I5 Li1 Sn2 in C2, +1% uniaxial strain along [100] | r2SCAN | lowest q = 0 optical phonon frequency ν_opt (minus sign if imaginary) 23.33 cm⁻¹ | average ε_∞ 6.796 | directionally averaged long-wavelength refractive index 2.607
Ag2SiTeO6 in R3 | MACE-MPA-0 (machine-learned potential) | lowest q = 0 optical phonon frequency ν_opt (minus sign if imaginary) 72.23 cm⁻¹
Ru1 Si2 in I4/mcm | r2SCAN | lowest q = 0 optical phonon frequency ν_opt (minus sign if imaginary) 59.09 cm⁻¹
V2Mn in I4/mmm, -1% biaxial strain in the (110) plane | r2SCAN | lowest q = 0 optical phonon frequency ν_opt (minus sign if imaginary) 231.6 cm⁻¹
Cu1 Rh1 Te4 in P2/m | PBEsol | lowest q = 0 optical phonon frequency ν_opt (minus sign if imaginary) 66.92 cm⁻¹
chalcopyrite CuInS2, +3% biaxial strain in the (001) plane | SOGGA | lowest q = 0 optical phonon frequency ν_opt (minus sign if imaginary) 67.80 cm⁻¹
Pb3GeO in Imma | r2SCAN | lowest q = 0 optical phonon frequency ν_opt (minus sign if imaginary) -157.7 cm⁻¹
Rh1 W1 in Pmma, +2.4% biaxial strain in the (010) plane, other dimensions held | r2SCAN | lowest q = 0 optical phonon frequency ν_opt (minus sign if imaginary) 50.01 cm⁻¹
Sb1 Ta1 Ti1 in I4/mmm | r2SCAN | lowest q = 0 optical phonon frequency ν_opt (minus sign if imaginary) 98.86 cm⁻¹
In4Ga2P3As3 in P3m1, at 1 GPa | PET-OMat-S (machine-learned potential) | lowest q = 0 optical phonon frequency ν_opt (minus sign if imaginary) 31.43 cm⁻¹
MAX-phase Ta2GaC | SevenNet-l3i5 (machine-learned potential) | lowest q = 0 optical phonon frequency ν_opt (minus sign if imaginary) 48.83 cm⁻¹
Li1 P1 Sr1 in P-6m2, +1.2% biaxial strain in the (11-20) plane | r2SCAN | lowest q = 0 optical phonon frequency ν_opt (minus sign if imaginary) 121.6 cm⁻¹